crystal & symmetry & system & lab value & theory & result \\
\hline
AlTiO3 & R-3 & bands: r2scan, kelvin: 600 & - & r²SCAN+DMFT on the frontier bands at 600 K, paramagnetic & paramagnetic DMFT energy gap in a low-energy model of the frontier bands 1.9 eV; persistent local magnetic moment along one axis in the paramagnetic state (frontier-band DMFT) 1 Bohr magnetons \\
VO$_{2}$(M1) & P2$_{1}$/c & bands: r2scan, kelvin: 600 & VO2 (monoclinic M1, P21/c): band gap = 0.7 eV (approximate, insulating phase below 68 C) & r²SCAN+DMFT on the frontier bands at 600 K, paramagnetic & paramagnetic DMFT energy gap in a low-energy model of the frontier bands 0.0 eV \\
RuBi$_{25}$O$_{40}$ & R3 & bands: r2scan, kelvin: 600 & - & r²SCAN+DMFT on the frontier bands at 600 K, paramagnetic & paramagnetic DMFT energy gap in a low-energy model of the frontier bands 2.2 eV; persistent local magnetic moment along one axis in the paramagnetic state (frontier-band DMFT) 3 Bohr magnetons \\